First-principles data

rev-vdW-DF2 predicts that c-CH(O)CHCH<sub>2</sub>CH<sub>2</sub>CHCH/Rh(100) has a minimum adsorbate–surface O–Rh distance of 2.06 Å, a minimum adsorbate–surface C–Rh distance of 2.11 Å, an O–C bond length in the adsorbate of 1.44 Å and a largest C-C bond length inside the adsorbate of 1.53 Å.